DFT results

rVV10 gives an atomically thin sheet of alpha-GeSe (space group #62) (number of layers: 2) a cleaving energy of 0.51 J m⁻².

B3LYP gives O substituting for P (site 1 of 3) in GaAl5P3As3 (space group P3m1) (1 in 9) a calculated highest occupied to lowest unoccupied eigenvalue gap of 0.000 eV.

DFT-LDA gives the (11-20) surface plane of trigonal WTaN2 (space group #156) (film 9.0 angstroms in thickness) an electronic density of states near the Fermi level (within about 0.2 eV) of 0.425 states/eV per atom.

DFT (PBE) gives the (001) surface of CrB-type CaSi (space group Cmcm) (7.8 Å film) an E_surf of 0.82 J m⁻².

DFT (PBEsol) gives spinel CdIn2O4 (space group Fd-3m) an a-axis lattice constant of 9.209 Å, a D_calc of 6.908 g/cm^3, an average nearest-neighbor distance ⟨d_NN⟩ of 2.191 Å and a mean Cd–neighbor distance (4 nearest neighbors) of 2.200 Å. In the lab, it shows a = 9.167 Å (spinel) and a density of 6.92 g/cm³ (spinel, powder).

optB88-vdW gives the (11-20) surface plane of rhombohedral InBP2 (space group #160) (film 3.6 angstroms in thickness) an electron affinity of 4.29 eV.

PBE+D3 predicts that RbKSeBr3Cl3 (space group R3m) (remark: doubtful: it includes the strain energy of another functional's geometry) has an E_f of -1.49 eV atom⁻¹.

DFT (PBE) predicts that neutral Pd_Pt in trigonal PdPt2 (space group #164) (calculated in a cell of 27 atoms) has an average outward movement of the atoms coordinating the defect site of -0.002 Å and a displacement d_max of the most displaced host atom of 0.007 Å.

r²SCAN+D3(BJ) predicts that a neutral Mo vacancy (site 2 of 2) in W2Mo2S5Se3 (space group P3m1) (36-atom cell) (remark: doubtful) has a net spin magnetic moment per cell of 0.160 μ_B and a maximum atom-resolved spin moment of 0.060 μ_B.

PET-MAD-S 1.6 (machine-learned potential) gives orthorhombic ZnHgF4 (space group #65) an E_f of -2.06 eV atom⁻¹.

PET-OMat-S (machine-learned potential) gives trigonal Ge2SiC (space group #156) a cell volume per atom of 16.8 Å³ per atom.

PW91 gives the (0001) surface plane of alpha-quartz SiO2 (film 7.3 angstroms in thickness) (remark: doubtful: it includes the strain energy of another functional's geometry) an E_surf of 2.33 J m⁻². In experiments on SiO2 (quartz, P3121), the mean surface energy is 0.78 J/m² (powder).

PET-OMAD-S (machine-learned potential) gives orthorhombic Al2Ga3AsSb4 (space group #44) a Hill shear modulus of 28.22 GPa, a Hill Young's modulus E_H of 71.68 GPa, a Poisson's ratio (Voigt–Reuss–Hill average) of 0.270, a Vickers hardness H_V from an empirical formula of 4.261 GPa, a longitudinal sound velocity v_l (polycrystalline) of 4.241 km/s and a v_t (polycrystal) of 2.380 km/s.

DFT-LDA gives an atomically thin sheet of orthorhombic ReMoSe4 (space group #51) (layer count 1) an electronic density of states near the Fermi level (within about 0.2 eV) of 0.429 states/eV per atom.

DFT (PBEsol) predicts that a (100) film of AlCu (about 9 Å thick) has an electronic density of states near the Fermi level (within about 0.2 eV) of 0.354 states/eV per atom.

DFT (PBEsol) predicts that monoclinic Ga5AlIn2As8 (space group #8) has an E_f of -0.28 eV atom⁻¹.

AM05 predicts that the (11-20) surface plane of trigonal AlRhCo (space group #156) (film 4.0 angstroms in thickness) has a net spin moment of 0.59 Bohr magnetons per atom.

DFT (PBEsol) predicts that neutral V_Ti (next to 4 C and 2 N) in tetragonal Ti4CN3 (space group #123) (calculated in a cell of 32 atoms) has an average outward movement of the atoms coordinating the defect site of 0.043 Å and a displacement d_max of the most displaced host atom of 0.108 Å.

SevenNet-l3i5 (machine-learned potential) gives DyLaCdZn (space group F-43m) a cell volume per atom of 26.8 Å³ per atom.

r²SCAN+SOC gives the (0001) surface plane of hcp Ru (space group #194) (film 10.6 angstroms in thickness) a WF of 4.94 eV. When it is measured, the work function is 5.52 eV (single crystal, (0001) face, photoemission).

DFT (PBEsol) gives the (110) surface plane of chalcopyrite SnZnP2 (film 4.0 angstroms in thickness) an electron affinity of 4.29 eV. Experimentally, SnZnP2 (chalcopyrite, I-42d) has an electron affinity of 4.25 eV.

PBE+D3(BJ) predicts that the (110) surface plane of zinc-blende AlAs (space group #216) (film 8.1 angstroms in thickness) has a calculated E_gap of 1.09 eV. In the lab, bulk AlAs (F-43m) shows a band gap of 2.16 eV (298 K).

PW91 predicts that the (010) surface of BeNi3Al2 (space group Cmmm) (18.0 Å film) has an electronic density of states near the Fermi level (within about 0.2 eV) of 0.484 states/eV per atom.

DFT (PBE) gives monoclinic SnSi2CGe2 (space group #8) an electronic density of states near the Fermi level (within about 0.2 eV) of 0.167 states/eV per atom.